Calculated properties

## SrSiO2(OH)2 (space group Cc)
a search for surface states (r2SCAN) results
calculated part of the gap that surface states fill: 0.73 eV
calculated reach of filled surface states into the gap: 0.02 eV
calculated reach of empty surface states into the gap: 0.71 eV

## Ti2BN (space group P63/mmc), species: O2
r²SCAN results
energy given off on taking up O2: 10.48 eV per molecule
mass that the first step takes up as O2: 4.0 %

## NaCa6GdF16 (space group P-6m2), gap: HSE06, wavelength: 589, thickness: 500
r2SCAN with independent particles and HSE06's gap, where absorption reaches 1 per μm results
remark: 0.33 eV above the gap
photon energy at which absorption reaches 1 per μm: 8.58 eV

## Mg3Sc6Hf2Te16 (space group R3m)
HSE06 results
calculated band gap: 0.93 eV